First-principles data

Mg₃Cd₂ZnSe₆ [P1], ordered, space group P1, 50% unlike pairs
functional: SevenNet-0+D3(BJ) (machine-learned potential)
energy relative to the Cm order with 40% unlike pairs: -2.946 meV/atom